DFT results

diamond cubic Si (Fd$\bar{3}$m, No. 227), complex formed by a substitutional Au impurity and a substitutional Sn impurity, charge 0, spin 1/2, about Cs symmetry, nucleus: Si with 3 Si at 2.32 to 2.36 Å and 1 Au at 2.36 Å, 4.13 Å from the atom with the most spin by PBEsol on HSE06 geometries => atomic spin population (Voronoi partitioning) 0.012 electrons
zinc-blende GaAs, complex formed by a Ga antisite on the As site and As-site N, charge +1, spin 1/2, about C1 symmetry, nucleus: Ga with 3 As at 2.43 to 2.45 Å and 1 Ga at 2.56 Å, 2.56 Å from the atom with the most spin by PBEsol on HSE06 geometries => atomic spin population (Voronoi partitioning) 0.152 electrons
cubic InP (F$\bar{4}$3m, No. 216), complex formed by In-site Mg and a vacancy on the P sublattice, charge +1, spin 1/2, about C3v symmetry, nucleus: In with 4 P at 2.55 to 2.59 Å, 4.03 Å from the atom with the most spin, mean of 3 alike by PBEsol on HSE06 geometries (remark: this charge is never the stable one) => atomic spin population (Voronoi partitioning) 0.006 electrons
HfO2 (Pca21), F on O's site next to Sc on Hf's site, charge -1, spin 1/2, on the O site with 3 Hf at a mean 2.10 Å, about C1 symmetry, nucleus: Sc with 6 O at 2.11 to 2.36 Å and 1 F at 2.14 Å, part of the defect, 3.89 Å from the atom with the most spin by DD-PBE0 on HSE06 geometries (remark: this charge is never the stable one; the electron may be partly the host's own) => atomic spin population (Voronoi partitioning) 0.007 electrons
HfZrO4 (Pc), C on O's site next to W on Hf's site, polar orthorhombic phase, Hf and Zr in alternate (001) planes, charge -1, spin 1/2, on the O site with 1 Hf and 2 Zr at a mean 2.11 Å, about C1 symmetry, nucleus: W with 1 C at 1.79 Å and 5 O at 2.02 to 2.35 Å, part of the defect and with the most spin by PBEsol on HSE06 geometries => atomic spin population (Voronoi partitioning) 0.701 electrons
4H-SiC (P63mc), Mg on Si's site next to P on C's site, 4H polytype, charge +2, spin 3/2, on the quasi-cubic site of C and the quasi-cubic site of Si, about C3v symmetry, nucleus: Si with 4 C at 1.85 to 1.88 Å, 1.85 Å from the atom with the most spin, mean of 6 alike by PBEsol on HSE06 geometries => atomic spin population (Voronoi partitioning) 0.007 electrons
HfSiO4 (I41/amd), F on O's site next to La on Hf's site, charge -1, spin 1/2, about Cs symmetry, nucleus: Hf with 7 O at 2.07 to 2.22 Å and 1 F at 2.37 Å, 3.31 Å from the atom with the most spin by DD-PBE0 on HSE06 geometries (remark: this charge is never the stable one) => atomic spin population (Voronoi partitioning) 0.015 electrons
hexagonal GaN, complex formed by Ga-site B and N-site P, charge +1, spin 1/2, about Cs symmetry, nucleus: P with 1 B at 2.15 Å and 3 Ga at 2.25 to 2.26 Å, part of the defect and with the most spin by DFT-HSE06 (remark: this charge is never the stable one) => atomic spin population (Voronoi partitioning) 0.355 electrons, N$_s$↑ − N$_s$↓ in the atom's PAW sphere 0.013 electrons, site-projected net spin of p character (PAW sphere) 0.237 electrons, atomic d spin population ρ$_d$ (PAW sphere) 0.001 electrons
hexagonal BN, complex formed by B-site Al and a B antisite on the N site, at the measured lattice, charge +1, spin 1/2, about Cs symmetry, nucleus: Al with 3 N at 1.77 to 1.99 Å, part of the defect, 2.19 Å from the atom with the most spin by r²SCAN on HSE06 geometries => atomic spin population (Voronoi partitioning) 0.124 electrons
baddeleyite (ZrO$_2$), complex formed by O-site Cl and Zr-site Y, charge -1, spin 1/2, on the O site with 3 Zr at a mean 2.09 Å, about C1 symmetry, nucleus: Y with 6 O at 2.16 to 2.35 Å and 1 Cl at 2.67 Å, part of the defect, 3.65 Å from the atom with the most spin by DFT-HSE06 => atomic spin population (Voronoi partitioning) 0.002 electrons, atomic d spin population ρ$_d$ (PAW sphere) 0.002 electrons
α-Al2O3 (R-3c), interstitial Ag, charge +2, spin 1/2, about Ci symmetry, nucleus: Ag with 6 O at 2.07 to 2.18 Å and 2 Al at 2.30 Å, part of the defect and with the most spin by r²SCAN on HSE06 geometries => atomic spin population (Voronoi partitioning) 0.429 electrons
hexagonal La2O3 (P-3m1), Al on La's site next to Y on La's site, charge -1, spin 1/2, about Cs symmetry, nucleus: La with 7 O at 2.41 to 2.94 Å, 3.64 Å from the atom with the most spin, mean of 2 alike by r²SCAN on HSE06 geometries => atomic spin population (Voronoi partitioning) 0.106 electrons
MgO (Fm-3m), Ni on Mg's site, charge -1, spin 1/2, about D2h symmetry, nucleus: Ni with 6 O at 2.15 to 2.26 Å, part of the defect and with the most spin by DFT-HSE06 => atomic spin population (Voronoi partitioning) 0.949 electrons, N$_s$↑ − N$_s$↓ in the atom's PAW sphere 0.007 electrons, site-projected net spin of p character (PAW sphere) 0.001 electrons, atomic d spin population ρ$_d$ (PAW sphere) 0.940 electrons
Si$_2$N$_2$O (Cmc2$_1$, No. 36), Si-site Mn, charge +1, spin 1, about C1 symmetry, nucleus: Si with 1 O at 1.61 Å and 3 N at 1.71 to 1.77 Å, 3.07 Å from the atom with the most spin, mean of 2 alike by r²SCAN on HSE06 geometries => atomic spin population (Voronoi partitioning) 0.010 electrons
wurtzite AlN (P6$_3$mc, No. 186), Al-site Ta, charge -1, spin 3/2, about Cs symmetry, nucleus: Al with 4 N at 1.85 to 1.91 Å, 5.25 Å from the atom with the most spin by r²SCAN on HSE06 geometries (remark: sensitive to the k-mesh) => atomic spin population (Voronoi partitioning) 0.015 electrons
diamond-cubic Ge, H in an interstitial position, at the measured lattice, charge 0, spin 1/2, about D3d symmetry, nucleus: Ge with 4 Ge at 2.45 Å, 6.95 Å from the atom with the most spin, mean of 6 alike by r²SCAN on HSE06 geometries (remark: this charge is never the stable one; probably depends on the cell's size) => atomic spin population (Voronoi partitioning) 0.003 electrons
alpha-quartz SiO$_2$ (P3$_2$21, No. 154), complex formed by Si-site Ga and O-site S, charge 0, spin 1/2, about C1 symmetry, nucleus: Si with 3 O at 1.59 to 1.60 Å and 1 S at 2.12 Å, 2.12 Å from the atom with the most spin by PBEsol on HSE06 geometries => atomic spin population (Voronoi partitioning) 0.007 electrons
cubic Y$_2$O$_3$ (Ia$\bar{3}$, No. 206), Y-site Zn, charge 0, spin 1/2, on the Y site with 6 O at a mean 2.28 Å, about C1 symmetry, nucleus: Y with 6 O at 2.23 to 2.37 Å, 2.37 Å from the atom with the most spin by DD-PBE0 on HSE06 geometries (remark: a lower, rearranged state exists) => atomic spin population (Voronoi partitioning) -0.006 electrons
diamond (C), substitutional Ru impurity, charge -1, spin 1/2, about C3v symmetry, nucleus: Ru with 12 C at 1.81 to 2.58 Å, part of the defect and with the most spin by DD-PBE0 on HSE06 geometries => atomic spin population (Voronoi partitioning) 0.301 electrons